DFT results

4H-silicon carbide [No. 186], complex of C on the Si site and the C self-interstitial, 4H polytype, charge -1, spin 1/2, on the quasi-cubic site of Si, about Cs symmetry, nucleus: C with 3 C at 1.43 to 1.54 Å, part of the defect and with the most spin by hybrid DFT (HSE06) → isotropic ¹³C hyperfine coupling a 87.5 MHz, axial ¹³C hyperfine coupling b (A∥ = a + 2b) 60.1 MHz, net spin on the atom (in its Voronoi cell) 0.571 electrons, net s spin on the atom (in its PAW sphere) 0.023 electrons, net p spin on the atom (in its PAW sphere) 0.326 electrons
C [Fd-3m], Se on C's site, charge -1, spin 1/2, about Cs symmetry, nucleus: C with 4 C at 1.52 to 1.56 Å, 2.56 Å from the atom with the most spin by hybrid DFT (HSE06) (remark: this charge is never the stable one; probably depends on the cell's size) → isotropic ¹³C hyperfine coupling a 34.2 MHz, axial ¹³C hyperfine coupling b (A∥ = a + 2b) 0.53 MHz, net spin on the atom (in its Voronoi cell) 0.014 electrons, net s spin on the atom (in its PAW sphere) 0.004 electrons, net p spin on the atom (in its PAW sphere) -0.002 electrons